Crystal, Space group, Theory, Result
rhombohedral NbMo6, R-3m, r²SCAN, root-mean-square Fermi velocity 8.08 10⁵ m/s; plasma frequency along a 7.15 eV; plasma frequency along b 7.15 eV; plasma frequency along c 7.63 eV
tetragonal Ca4In2N, I4_1/amd, r²SCAN, root-mean-square Fermi velocity 4.51 10⁵ m/s; plasma frequency along a 2.95 eV; plasma frequency along b 2.95 eV; plasma frequency along c 1.44 eV
trigonal Hf2O, P-31m, r²SCAN, root-mean-square Fermi velocity 4.21 10⁵ m/s; plasma frequency along a 2.03 eV; plasma frequency along b 2.03 eV; plasma frequency along c 3.54 eV
NbV2C, Cmmm, r²SCAN, root-mean-square Fermi velocity 3.76 10⁵ m/s
orthorhombic Y2Ni2Sn, Immm, r²SCAN, root-mean-square Fermi velocity 3.88 10⁵ m/s
ScPt2, Fd-3m, r²SCAN, root-mean-square Fermi velocity 3.41 10⁵ m/s; plasma frequency along a 3.90 eV; plasma frequency along b 3.90 eV; plasma frequency along c 3.90 eV
orthorhombic SrRh2Al10, Cmcm, r²SCAN, root-mean-square Fermi velocity 5.73 10⁵ m/s; plasma frequency along a 2.85 eV; plasma frequency along b 2.61 eV; plasma frequency along c 2.85 eV
tetragonal TlPb4Se5, I4/mmm, r²SCAN, root-mean-square Fermi velocity 6.26 10⁵ m/s
tetragonal LaYIn6, P4/mmm, r²SCAN, root-mean-square Fermi velocity 8.04 10⁵ m/s; plasma frequency along a 5.75 eV; plasma frequency along b 5.75 eV; plasma frequency along c 5.84 eV
Y4Sb3Se, Cmmm, r²SCAN, root-mean-square Fermi velocity 7.54 10⁵ m/s; plasma frequency along a 3.55 eV; plasma frequency along b 3.59 eV; plasma frequency along c 3.58 eV
V4GaC3, P63/mmc, r²SCAN, root-mean-square Fermi velocity 2.67 10⁵ m/s; plasma frequency along a 2.99 eV; plasma frequency along b 2.99 eV; plasma frequency along c 1.40 eV
monoclinic Y2CoSi2, C2/m, r²SCAN, root-mean-square Fermi velocity 2.47 10⁵ m/s
Pd2InGa, P63/mmc, r²SCAN, root-mean-square Fermi velocity 9.62 10⁵ m/s; plasma frequency along a 6.73 eV; plasma frequency along b 6.73 eV; plasma frequency along c 4.24 eV
orthorhombic KPtPb4, Immm, r²SCAN, root-mean-square Fermi velocity 5.31 10⁵ m/s; plasma frequency along a 4.23 eV; plasma frequency along b 1.01 eV; plasma frequency along c 0.50 eV
AgSnTe2, P4/mmm, r²SCAN, root-mean-square Fermi velocity 6.91 10⁵ m/s; plasma frequency along a 4.47 eV; plasma frequency along b 4.47 eV; plasma frequency along c 5.65 eV
trigonal SnTe2, P-3m1, r²SCAN, root-mean-square Fermi velocity 10.04 10⁵ m/s; plasma frequency along a 6.13 eV; plasma frequency along b 6.13 eV; plasma frequency along c 7.26 eV
cubic Mo3Ru, Pm-3n, r²SCAN, root-mean-square Fermi velocity 3.85 10⁵ m/s; plasma frequency along a 5.04 eV; plasma frequency along b 5.04 eV; plasma frequency along c 5.04 eV
rhombohedral InSb2Te4, R-3m, r²SCAN, root-mean-square Fermi velocity 5.46 10⁵ m/s; plasma frequency along a 3.39 eV; plasma frequency along b 3.39 eV; plasma frequency along c 3.91 eV; mean plasma frequency within the layers in r2SCAN 3.39 eV
PtTe, R-3m, r²SCAN, root-mean-square Fermi velocity 8.61 10⁵ m/s; plasma frequency along a 6.73 eV; plasma frequency along b 6.73 eV; plasma frequency along c 5.10 eV; mean plasma frequency within the layers in r2SCAN 6.73 eV
cubic W3Mo, Fm-3m, r²SCAN, root-mean-square Fermi velocity 8.76 10⁵ m/s; plasma frequency along a 7.19 eV; plasma frequency along b 7.19 eV; plasma frequency along c 7.19 eV
thiospinel CuIr2S4, -, r²SCAN, root-mean-square Fermi velocity 2.52 10⁵ m/s; plasma frequency along a 2.28 eV; plasma frequency along b 2.28 eV; plasma frequency along c 2.28 eV
orthorhombic VWNi6, Pmm2, r²SCAN, root-mean-square Fermi velocity 2.61 10⁵ m/s; plasma frequency along a 3.01 eV; plasma frequency along b 4.07 eV; plasma frequency along c 2.39 eV
SrZnGa, P63/mmc, r²SCAN, root-mean-square Fermi velocity 5.70 10⁵ m/s; plasma frequency along a 4.57 eV; plasma frequency along b 4.57 eV; plasma frequency along c 4.33 eV
hexagonal Ti4PbC3, P6_3/mmc, r²SCAN, root-mean-square Fermi velocity 4.21 10⁵ m/s; plasma frequency along a 3.59 eV; plasma frequency along b 3.59 eV; plasma frequency along c 3.02 eV
cubic Y3MgC, Pm-3m, r²SCAN, root-mean-square Fermi velocity 3.36 10⁵ m/s; plasma frequency along a 2.11 eV; plasma frequency along b 2.11 eV; plasma frequency along c 2.11 eV
orthorhombic Y3As2Se, Immm, r²SCAN, root-mean-square Fermi velocity 8.04 10⁵ m/s; plasma frequency along a 3.97 eV; plasma frequency along b 4.39 eV; plasma frequency along c 4.20 eV
CdI2-type ZrTe2, -, r²SCAN, root-mean-square Fermi velocity 4.83 10⁵ m/s; plasma frequency along a 2.54 eV; plasma frequency along b 2.54 eV; plasma frequency along c 1.42 eV; mean plasma frequency within the layers in r2SCAN 2.54 eV
Pt3Au2, R-3m, r²SCAN, root-mean-square Fermi velocity 5.03 10⁵ m/s; plasma frequency along a 6.59 eV; plasma frequency along b 6.59 eV; plasma frequency along c 5.29 eV
NiIrB, P21/m, r²SCAN, root-mean-square Fermi velocity 4.86 10⁵ m/s; plasma frequency along a 4.35 eV; plasma frequency along b 6.82 eV; plasma frequency along c 5.08 eV
cubic Zr4Ir2N, Fd-3m, r²SCAN, root-mean-square Fermi velocity 2.09 10⁵ m/s; plasma frequency along a 2.15 eV; plasma frequency along b 2.15 eV; plasma frequency along c 2.15 eV
tetragonal Ta2Se, P4/nmm, r²SCAN, root-mean-square Fermi velocity 2.86 10⁵ m/s; plasma frequency along a 2.99 eV; plasma frequency along b 2.99 eV; plasma frequency along c 2.19 eV; mean plasma frequency within the layers in r2SCAN 2.99 eV
orthorhombic HfTi2Sb, Cmcm, r²SCAN, root-mean-square Fermi velocity 4.05 10⁵ m/s; plasma frequency along a 3.57 eV; plasma frequency along b 1.71 eV; plasma frequency along c 3.57 eV